HSE06+D3(BJ) predicts that C<sub>2</sub>H<sub>6</sub>Ca [P2<sub>1</sub>/c, monoclinic] has a CBM effective mass of 0.73 m_e.
PBEsol+D3(BJ) gives Ge2 H6 O2 S1 [Cmcm, orthorhombic] (uniaxially strained by -2.25% along [010], zero transverse strain) a CBM effective mass of 0.76 m_e.
DFT-LDA gives Hf1 N1 O2 Sc1 [I2<sub>1</sub>2<sub>1</sub>2<sub>1</sub>, orthorhombic] (+2% equibiaxial strain in (001)) a CBM effective mass of 0.63 m_e.
HSE06+D3 predicts that C2 Cl4 N3 P1 [Cmcm, orthorhombic] (remark: doubtful) has a CBM effective mass of 4.64 m_e.
TASK predicts that CdP<sub>2</sub> (cadmium diphosphide) [Pna2<sub>1</sub>, orthorhombic] (at a pressure of 1 GPa) has a CBM effective mass of 0.55 m_e.
GGA-PBEsol gives CsCl-type cesium bromide [Pm-3m, cubic] (-1.6% equibiaxial strain in (110)) a CBM effective mass of 0.29 m_e.
rev-vdW-DF2 gives AlNbF8 [Amm2] (remark: doubtful) a CBM effective mass of 8.54 m_e.
DFT-LDA gives H1 S1 Sc1 Se1 [Cmc2<sub>1</sub>, orthorhombic] (+3% equibiaxial strain in (010)) a CBM effective mass of 1.01 m_e.
GGA-PBEsol gives SnMn2F6 [P-31m] a CBM effective mass of 0.62 m_e.
r²SCAN predicts that YGaN2 [C2/m] (on the lattice of YInN2) has a CBM effective mass of 0.16 m_e.
GGA-PBEsol predicts that Cs2In3I2Br3 [C2/m] has a CBM effective mass of 0.77 m_e.
r²SCAN predicts that SnSe (tin monoselenide) [I4/m, tetragonal] (+0.8% equibiaxial strain in (001)) has a CBM effective mass of 0.50 m_e.